Calculations on rhombohedral C12H12CrO6 [#146] (at 0.5 GPa) with r²SCAN+D3(BJ) (remark: without LO-TO splitting) yield a highest Γ-point phonon frequency of 3329 1/cm.

Calculations on monoclinic HfBaSb2O8 [#12] (+0.75% biaxial strain in the (001) plane) with PBEsol yield a me* of 0.45 m_0.

With HSE06@PBE, we obtain for trigonal Al2Ga2Se3S [#156] (at 3 GPa) a computed smallest valence-to-conduction band gap at the same k-point of 2.341 eV.

Calculations on rhombohedral WCoY2O6 [#148] with HSE06 (remark: doubtful: it includes the strain energy of another functional's geometry) yield a formation enthalpy of -2.54 eV per atom.